YGe3(001) [Cmcm]/SrAl4O7(110) [C2/c]; r²SCAN+rVV10; shortest interfacial contact distance 1.88 Å; interfacial dipole energy 1.14 eV
La2O3(110) [Ia-3]/SiC2N4(110) [Pn-3m]; r²SCAN+rVV10; shortest interfacial contact distance 1.57 Å
P63/mcm Nb5N6(10-12) on Pnma Ca2GeO4(100); r²SCAN+rVV10; shortest interfacial contact distance 2.23 Å; interfacial dipole energy 2.78 eV
Al(100) [Fm-3m]/C(100) [Fd-3m]; r²SCAN+rVV10; shortest interfacial contact distance 1.96 Å
YSe(100) [Fm-3m]/LaOBr(001) [P4/nmm]; r²SCAN+rVV10; shortest interfacial contact distance 2.99 Å; interfacial dipole energy -0.44 eV
Co2MnAl(100) [Fm-3m]/Ba2ZrO4(001) [I4/mmm]; r²SCAN+rVV10; shortest interfacial contact distance 1.93 Å; interfacial dipole energy 3.19 eV
P21/c MoO2(10-1) on P42/mnm MgH2(100); r²SCAN+rVV10; shortest interfacial contact distance 1.79 Å; interfacial dipole energy 1.30 eV
V2AlC(0001) [P63/mmc]/Rb3AuO(110) [Pm-3m]; r²SCAN+rVV10; shortest interfacial contact distance 3.30 Å; interfacial dipole energy 3.22 eV
P42/nmc Nb4O5(100) on I-42d AgAlS2(110); r²SCAN+rVV10; shortest interfacial contact distance 1.78 Å; interfacial dipole energy -0.86 eV
I4/mcm Hf2Si(101) on P43212 ZnP2(001); r²SCAN+rVV10; shortest interfacial contact distance 2.37 Å; interfacial dipole energy -0.88 eV
P42/mnm RuO2(110) on Pc Ag2ZnSiS4(010); r²SCAN+rVV10; shortest interfacial contact distance 1.91 Å; interfacial dipole energy -0.28 eV
AuSn(0001) [P63/mmc]/Bi2Ti4O11(100) [C2/c]; r²SCAN+rVV10; shortest interfacial contact distance 2.31 Å; interfacial dipole energy 0.43 eV
Pt2Si(112) [I4/mmm]/CaHBr(001) [P4/nmm]; r²SCAN+rVV10; shortest interfacial contact distance 3.28 Å; interfacial dipole energy 0.59 eV
Pm-3m YZn(110) on R-3m Sr2NBr(10-14); r²SCAN+rVV10; shortest interfacial contact distance 2.08 Å; interfacial dipole energy 1.79 eV
Pm-3m HoRh(100) on Cmc21 Ca3Ti2O7(100); r²SCAN+rVV10; shortest interfacial contact distance 2.12 Å; interfacial dipole energy 1.92 eV
TaN(100) [Fm-3m]/LaAsTe(101) [Pnma]; r²SCAN+rVV10; shortest interfacial contact distance 2.64 Å; interfacial dipole energy -0.74 eV
C2/m TaSb2(001) on P-62m SrAs(10-10); r²SCAN+rVV10; shortest interfacial contact distance 2.52 Å; interfacial dipole energy 1.01 eV
Fd-3m SrPd2(100) on Cmcm InVO4(011); r²SCAN+rVV10; shortest interfacial contact distance 2.39 Å; interfacial dipole energy -2.72 eV
Cmcm Fe3Al2Si4(010) on P21/c As2S3(010); r²SCAN+rVV10; shortest interfacial contact distance 2.18 Å; interfacial dipole energy -0.20 eV
CoAl(110) [Pm-3m]/Li2ZrF6(10-10) [P-31m]; r²SCAN+rVV10; shortest interfacial contact distance 2.66 Å; interfacial dipole energy 0.68 eV
Pd2Si(10-10) [P-62m]/CaCN2(11-20) [R-3m]; r²SCAN+rVV10; shortest interfacial contact distance 1.85 Å; interfacial dipole energy 1.98 eV
P63/mmc MnSb(10-10) on P42/mnm SnO2(100); r²SCAN+rVV10; shortest interfacial contact distance 1.87 Å; interfacial dipole energy -1.41 eV
Y2C(0001) [R-3m]/CaSc2O4(100) [Pnma]; r²SCAN+rVV10; shortest interfacial contact distance 2.24 Å; interfacial dipole energy 2.44 eV
NdCd(110) [Pm-3m]/CdZnTe2(100) [P-4m2] [zincblende (110)]; r²SCAN+rVV10; shortest interfacial contact distance 2.83 Å; interfacial dipole energy -0.69 eV
Pa-3 CoS2(100) on Pnma Sb2Se3(100); r²SCAN+rVV10; shortest interfacial contact distance 2.68 Å; interfacial dipole energy 0.29 eV
LaH2(110) [Fm-3m]/YPtSb(110) [F-43m]; r²SCAN+rVV10; shortest interfacial contact distance 2.30 Å; interfacial dipole energy -1.96 eV
TaRu(101) [P4/mmm]/Ba2ZrO4(001) [I4/mmm]; r²SCAN+rVV10; shortest interfacial contact distance 1.97 Å; interfacial dipole energy 4.32 eV
Pm(0001) [P63/mmc]/MgS(100) [Fm-3m]; r²SCAN+rVV10; shortest interfacial contact distance 2.80 Å; interfacial dipole energy 0.89 eV
LaZn(110) [Pm-3m]/Ca3WO6(001) [P21/c]; r²SCAN+rVV10; shortest interfacial contact distance 2.22 Å; interfacial dipole energy 0.29 eV
P63/mmc WS2(0001) on Fddd BaAu2P4(001); r²SCAN+rVV10; shortest interfacial contact distance 2.89 Å
ZrB2(0001) [P6/mmm]/Te2O5(001) [P21]; r²SCAN+rVV10; shortest interfacial contact distance 2.03 Å; interfacial dipole energy -1.38 eV
YSi(111) [Cmcm]/NaYS2(10-14) [R-3m]; r²SCAN+rVV10; shortest interfacial contact distance 2.80 Å; interfacial dipole energy 0.65 eV